Compound  Space group  Case  Theory  Remark  Result
HfIr8  I4/mmm  (110) surface, 11.6 Å film  TASK  -  density of electronic states g(E) within roughly 0.2 eV on either side of the Fermi level 1.181 states/eV per atom
ZrGaSe(1 0 0) slab  No. 129  film thickness 5.5 Å  HSE06  -  density of electronic states g(E) within roughly 0.2 eV on either side of the Fermi level 0.313 states/eV per atom
RuIrCu  -  (101) film, about 10 Å thick, with Ag for the outermost Cu  vdW-DF-C09  -  density of electronic states g(E) within roughly 0.2 eV on either side of the Fermi level 0.968 states/eV per atom
CaSn2  -  (10-10) film, ~12 Å thick, outermost Sn replaced by Pb  r2SCAN  -  density of electronic states g(E) within roughly 0.2 eV on either side of the Fermi level 0.353 states/eV per atom
Nb2Co3Ge  P63/mmc  (10-10) surface, 12.6 Å film  v2-sregTM  -  density of electronic states g(E) within roughly 0.2 eV on either side of the Fermi level 1.142 states/eV per atom
Zr2AuZn  P4/mmm  (110) surface, 8.7 Å film  rev-vdW-DF2  -  density of electronic states g(E) within roughly 0.2 eV on either side of the Fermi level 1.200 states/eV per atom
Mg2YNi  No. 63  -  HSE06  -  density of electronic states g(E) within roughly 0.2 eV on either side of the Fermi level 0.470 states/eV per atom
LaYPd2In4(0 1 0) slab  No. 38  film thickness 9.1 Å  HSE06  doubtful  density of electronic states g(E) within roughly 0.2 eV on either side of the Fermi level 0.395 states/eV per atom
VMo4  No. 12  -  LDA  -  density of electronic states g(E) within roughly 0.2 eV on either side of the Fermi level 0.549 states/eV per atom
WNi2(10-10) slab  No. 191  film thickness 7.0 Å  AM05  -  density of electronic states g(E) within roughly 0.2 eV on either side of the Fermi level 1.006 states/eV per atom
RuPt5  No. 123  -  LDA (VWN)  -  density of electronic states g(E) within roughly 0.2 eV on either side of the Fermi level 1.416 states/eV per atom
Ta3W2Ru(1 1 0) slab  No. 123  film thickness 9.0 Å  optB88-vdW  -  density of electronic states g(E) within roughly 0.2 eV on either side of the Fermi level 0.805 states/eV per atom
HfIn2  Cmmm  (010) surface, 20.2 Å film  HSE06  -  density of electronic states g(E) within roughly 0.2 eV on either side of the Fermi level 0.291 states/eV per atom
In4Bi  C2/m  (001) surface, 11.0 Å film  PBEsol  -  density of electronic states g(E) within roughly 0.2 eV on either side of the Fermi level 0.564 states/eV per atom
ScPtSn(11-20) slab  No. 186  film thickness 9.0 Å  PBEsol  -  density of electronic states g(E) within roughly 0.2 eV on either side of the Fermi level 0.639 states/eV per atom
MnIr3  Pm-3m  (111) surface, 6.5 Å film  vdW-DF-cx  -  density of electronic states g(E) within roughly 0.2 eV on either side of the Fermi level 1.365 states/eV per atom; spin polarization P close to the Fermi level 13.60 %; largest local spin magnetic moment μ_spin 3.564 μB
Sc5RuAu4(1 0 1) slab  No. 123  film thickness 12.9 Å  PBEsol  doubtful  density of electronic states g(E) within roughly 0.2 eV on either side of the Fermi level 0.822 states/eV per atom
RuSn2(1 0 0) slab  No. 140  film thickness 6.4 Å  r2SCAN  -  density of electronic states g(E) within roughly 0.2 eV on either side of the Fermi level 0.302 states/eV per atom
BaIrRhP2  I-4m2  -  PBEsol  -  density of electronic states g(E) within roughly 0.2 eV on either side of the Fermi level 0.516 states/eV per atom; shear modulus (VRH average) 57.48 GPa; isotropic Young's modulus in the Voigt–Reuss–Hill (VRH) scheme 145.8 GPa; elastic constant C11 227.5 GPa; elastic constant C12 102.3 GPa; elastic constant C13 55.48 GPa
Hf4MoPd3  P4/mmm  -  PBEsol  -  density of electronic states g(E) within roughly 0.2 eV on either side of the Fermi level 0.837 states/eV per atom; shear modulus (VRH average) 43.83 GPa; isotropic Young's modulus in the Voigt–Reuss–Hill (VRH) scheme 120.8 GPa; elastic constant C11 210.7 GPa; elastic constant C12 147.1 GPa; elastic constant C13 140.3 GPa
MgScAu2Si2(11-20) slab  No. 187  film thickness 6.3 Å  r2SCAN+SOC  -  density of electronic states g(E) within roughly 0.2 eV on either side of the Fermi level 0.271 states/eV per atom
Fe5Pt2PdNi2  No. 123  -  r2SCAN  -  density of electronic states g(E) within roughly 0.2 eV on either side of the Fermi level 0.618 states/eV per atom; spin polarization P close to the Fermi level -53.31 %; largest local spin magnetic moment μ_spin 3.159 μB
RhNiP(1 0 0) slab  No. 129  film thickness 6.9 Å  HSE06  -  density of electronic states g(E) within roughly 0.2 eV on either side of the Fermi level 0.312 states/eV per atom
BaPd2Ag4(1 0 0) slab  No. 139  film thickness 7.0 Å  SG4  -  density of electronic states g(E) within roughly 0.2 eV on either side of the Fermi level 0.255 states/eV per atom